Task: estimate the GGA-PBE result for the (11-20) surface plane of Mg2SSe (R3m, #160) (10.1 Å thick film) (remark: doubtful: it includes the strain energy of another functional's geometry).
Answer: E_surf 0.53 J/m²

Q: What does SevenNet-0 (machine-learned potential) give for calcium nitride fluoride (Ca2NF) (R-3m, #166)?
A: The formation energy per atom is -2.06 eV/atom.

Q: What does r2SCAN+rVV10 give for a Mn substitutional on W (MnW) (site 1 of 2) in tungsten mononitride (WN) (P63/mmc, #194) (1 out of 16)?
A: The DOS within ~0.4 eV of E_F is 0.330 states/eV per atom, the spin polarization P close to the Fermi level is 7.70 %, the total spin moment m_s of the cell is 3.34 μB and the highest spin moment of any atom is 3.654 μB.

Q: What does GGA-PBEsol give for the (110) surface plane of GeSiO4 (I41md, #109) (4.3 Å thick film)?
A: The IP is 8.70 eV.

Task: estimate the GGA-PBE result for the (100) surface plane of HZO (HfZrO4) (P21, #4) (15.1 Å thick film).
Answer: electron affinity (EA) 3.69 eV

Task: estimate the GGA-PBEsol result for the (10-10) surface plane of tungsten molybdenum carbide WMoC2 (P-3m1, #164) (5.1 Å thick film).
Answer: work function Φ 4.71 eV

Task: estimate the PBE0@PBE result for the (100) surface of beta-GaAlO3 (C2/m) (17.7 Å film).
Answer: electron affinity (EA) 3.08 eV

Task: estimate the GGA-PBEsol result for TiGeO4 (P21/c, #14).
Answer: formation energy per atom -2.43 eV/atom

Task: estimate the r²SCAN result for a neutral Y-on-Sc antisite (YSc) in yttrium scandium aluminum nitride YSc2Al3N6 (C2/m, #12) (36 atoms per supercell, pure elements as reference) (remark: doubtful: it includes the strain energy of another functional's geometry).
Answer: E_f 1.20 eV

Q: What does GGA-PBE give for the (010) surface plane of LiMg2Sn intermetallic (Cm, #8) (8.3 Å thick film) (remark: doubtful: it includes the strain energy of another functional's geometry)?
A: The E_surf is 0.43 J/m².

Task: estimate the MACE-MPA-0 (machine-learned potential) result for YLuScAlO6 (R3, #146).
Answer: second-order elastic constant C44 78.35 GPa, maximum zone-centre vibrational frequency of the computational cell 634.3 1/cm, enthalpy of mixing ΔH_mix from the R3 end members YLuSc2O6 and YLuAl2O6 -8.699 meV per atom, ν (Hill average) 0.292, longitudinal wave speed c_L in a polycrystal 6.680 km s⁻¹ and S-wave velocity of the polycrystalline material 3.619 km s⁻¹

Q: What does GGA-PBEsol give for a neutral Ta vacancy (VTa) (site 1 of 2) in sodium lithium tantalum oxide NaLiTa2O6 (R3, #146) (40 atoms per supercell)?
A: The total spin moment m_s of the cell is 1 μB and the highest spin moment of any atom is 0.277 μB.